Simulation summary

When MgAgAs-type LuPtSb is calculated with r²SCAN, the density ρ is 11.93 g cm⁻³, the formation energy ΔE<sub>cp</sub> relative to the most competing phases is -217 meV atom⁻¹ and the crystal binding energy relative to isolated atoms is 5.50 eV atom⁻¹.
When Br<sub>2</sub>Hg<sub>3</sub>Se<sub>2</sub> (No. 199) is calculated with r2SCAN+rVV10, the density ρ is 7.50 g cm⁻³ and the crystal binding energy relative to isolated atoms is 1.96 eV atom⁻¹. In the lab, Br2Hg3Se2 (phase not stated) shows a density of 7.6 g/cm³.
We ran r²SCAN on CaFeO<sub>5</sub>P (No. 15) and found that its density ρ is 3.77 g cm⁻³, its formation energy ΔE<sub>cp</sub> relative to the most competing phases is 25 meV atom⁻¹ and its crystal binding energy relative to isolated atoms is 5.61 eV atom⁻¹.
We ran r2SCAN+U on KNaNi2O4 (P-1) and found that its density ρ is 4.63 g cm⁻³.
When OsPS (No. 14) is calculated with PBE, the density ρ is 9.01 g cm⁻³, the formation energy ΔE<sub>cp</sub> relative to the most competing phases is -77 meV atom⁻¹ and the crystal binding energy relative to isolated atoms is 5.51 eV atom⁻¹. In experiments on it, the density is 9.24 g/cm³ (arsenopyrite type, 298 K, X-ray density).
We ran r2SCAN+rVV10 on GeLi<sub>2</sub>O<sub>6</sub>Te (No. 146) and found that its density ρ is 5.04 g cm⁻³, its formation energy ΔE<sub>cp</sub> relative to the most competing phases is -17 meV atom⁻¹ and its crystal binding energy relative to isolated atoms is 4.49 eV atom⁻¹.
When Cd<sub>3</sub>I<sub>3</sub>Sb (No. 6) is calculated with r²SCAN, the density ρ is 4.78 g cm⁻³, the formation energy ΔE<sub>cp</sub> relative to the most competing phases is 6 meV atom⁻¹ and the crystal binding energy relative to isolated atoms is 1.87 eV atom⁻¹.
When ordered NiTe<sub>0.25</sub>Se<sub>0.75</sub>S (No. 146) is calculated with r²SCAN, the density ρ is 5.76 g cm⁻³, the formation energy ΔE<sub>cp</sub> relative to the most competing phases is 52 meV atom⁻¹ and the crystal binding energy relative to isolated atoms is 3.68 eV atom⁻¹.